First-principles data

Crystal; Symmetry; System; Method; Remark; Result
BaAu2Sn; P63/mmc; -; r²SCAN; -; net spin moment 0.00 μB/atom
cubic CsAg4I5; P213, no. 198; -; HSE06; -; calculated VBM–CBM gap 2.95 eV
orthorhombic Ti2BiO; Cmmm, no. 65; -; r²SCAN; -; bulk modulus K 72 GPa
trigonal Sc6C3Sb2HF; P3m1, no. 156; -; r²SCAN; -; bulk modulus K 113 GPa
monoclinic Mg24PN15; C2, no. 5; -; r2SCANh; -; E_form -0.88 eV per atom
V5Ge3; P63/mcm; -; r²SCAN; -; "largest local moment 1.47 Bohr magnetons; μ_0M_s 0.17 T; abs(P(E_F)) 20 %"
orthorhombic K3NbO3(O2); Pnma, no. 62; (101) surface; r²SCAN; -; surface energy 0.37 J/m^2
triclinic CrSn6Ge6Te13(01-1); P1, no. 1; -; PBEsol; -; surface energy 0.35 J/m^2
orthorhombic MgMnGa2N4(001); Pmn21, no. 31; -; r²SCAN; -; surface energy 1.29 J/m^2
triclinic Gd12Al17Si3O45N3; P1, no. 1; -; r²SCAN; the magnetic order is undecided; "largest local moment 6.87 Bohr magnetons; μ_0M_s 0.18 T; energy of the lowest non-ferromagnetic order relative to the ferromagnetic state -1 meV per magnetic atom"
monoclinic V4Au2C3; C2/m, no. 12; -; r²SCAN; -; E_form -0.51 eV per atom
rhombohedral Sr11Mg24Sb24; R-3, no. 148; -; r²SCAN; -; E_form -0.88 eV per atom
monoclinic B7O2N5F2; P21/m, no. 11; -; r2SCAN+rVV10; -; net spin moment 0.00 μB/atom
tetragonal Y2BiO2(103); I4/mmm, no. 139; -; r²SCAN; on (103), next to O and Y; r2SCAN final-state (FS) energy of H2 split into neighbouring adsorbates 0.37 eV
trigonal CaMg2F6; P-31m, no. 162; -; TDDFT on the F centre (PBE0, in an embedded cluster); -; "TDDFT mean energy of the F-centre absorption band 4.43 eV; F-centre excitation energy (lowest band component, TD-DFT) 4.14 eV; F-center band splitting (TDDFT) 0.83 eV"
trigonal KLa2AsSe2; P-3m1, no. 164; -; r2SCAN+rVV10; -; "modulus of rigidity (G) 27 GPa; Young's modulus 68 GPa"
EuRu2P2; I4/mmm; -; r²SCAN; -; net spin moment 1.37 μB/atom
monoclinic Zn7Ge(SH)16(100); C2, no. 5; -; r²SCAN; -; surface energy 0.20 J/m^2
monoclinic Li2GdSiO3N(22-1); Cm, no. 8; -; r²SCAN; may be polar; surface energy 1.50 J/m^2
trigonal Al3IrTe6(11-20); P-31c, no. 163; -; r2SCAN+rVV10; perhaps lowered by a distortion; surface energy 0.41 J/m^2
tetragonal CuMg8Zn6AlTe16; I-42m, no. 121; substitutional Li on the Mg site; r2SCAN, against HSE06's band edges; -; "acceptor CTL w.r.t. VBM 0.53 eV; deepest defect transition level, from the nearer of the VBM and CBM 0.53 eV; acceptor-related emission peak energy 1.47 eV; classical barrier for nonradiative carrier capture 3.21 eV"
rhombohedral HgIn2S4; R3m, no. 160; -; r²SCAN; -; ε_∞ (r2SCAN) 7.82
NaGeB3; R-3m; -; r2SCAN+rVV10; -; E_form -0.11 eV per atom
trigonal Ti3Hg2B4; P-3m1, no. 164; -; r²SCAN; -; "area-averaged γ of the equilibrium crystal shape (ECS) 1.56 J/m^2; largest {hkl} Wulff area fraction 46 %; flatness of the crystal's equilibrium form 2.13; elongation of the equilibrium crystal shape 1; equilibrium morphology sphericity 0.84; ΔE_f (5 nm particle) -0.582 eV per atom"